According to PW6B95-D3(BJ)//ωB97X-D3(BJ), the reactant complex of the gas-phase reaction Hf(CH3O)(MeCp)2(CH3) + SiH3OH → Hf(OSiH3)(MeCp)2(CH3) + CH3OH (singlet; second reactant: a molecular model of a lone silanol, in its smallest model; surface modeled: silica) (remark: not checked against measurements) has an enthalpy relative to the separated reactants at 298 K of -35.4 kJ/mol.
According to PW6B95-D3(BJ)//ωB97X-D3(BJ), the reactant complex of the gas-phase reaction HfCp2Cl2 + SiH3OSiOSiH3 → Hf(SiCl(OSiH3)2)Cp2Cl (singlet; second reactant: a molecular model of a twofold Si, which is a silylene; surface modeled: silica) (remark: not checked against measurements) has an enthalpy relative to the separated reactants at 298 K of -35.1 kJ/mol.
At the PW6B95-D3(BJ)//ωB97X-D3(BJ) level, an intermediate of the gas-phase addition MoO2Br2 + BH3 → MoH(O)(BH2O)Br2 (singlet, with both the old and the new bonds) (remark: not checked against measurements) shows an enthalpy relative to the separated reactants at 298 K of -89.5 kJ/mol.
At the r2SCAN-D4//ωB97X-D3(BJ) level, the gas-phase encounter complex of HF and Si(OCH₃)(OSiH₃)₃ leading to CH₃OH and SiF(OSiH₃)₃ (singlet; second reactant: a molecular model of a methoxy group; surface modeled: silica) (remark: not checked against measurements) shows an enthalpy relative to the separated reactants at 298 K of -36.8 kJ/mol.
According to r2SCAN-D4//ωB97X-D3(BJ), a ligand-transfer intermediate in the gas-phase reaction TaCl₅ + AlH(CH₃)₂ → TaHCl₄ + Al(CH₃)₂Cl (singlet spin state, old bonds retained alongside the new) (remark: not checked against measurements) has an enthalpy relative to the separated reactants at 298 K of -134.5 kJ/mol.
According to r2SCAN-D4//ωB97X-D3(BJ), the reactant complex of the gas-phase protolysis Si(CH3)3(N(CH3)2) + HCl → SiCl(CH3)3 + HN(CH3)2 (singlet) (remark: not checked against measurements) has an enthalpy relative to the separated reactants at 298 K of -60.6 kJ/mol.
At the r2SCAN-D4//ωB97X-D3(BJ) level, the gas-phase encounter complex of HfI₄ and SiCl(OSiH₃)₃ leading to HfClI₃ and SiI(OSiH₃)₃ (singlet; second reactant: a molecular model of a chloride; surface modeled: silica) (remark: not checked against measurements) shows an enthalpy relative to the separated reactants at 298 K of -15.6 kJ/mol.
According to PBE0-D3(BJ)//ωB97X-D3(BJ), the reactant complex of the gas-phase protolysis MoO2Br2 + CH3OH → MoO2(CH3O)Br + HBr (singlet) (remark: not checked against measurements) has an enthalpy relative to the separated reactants at 298 K of -39.7 kJ/mol.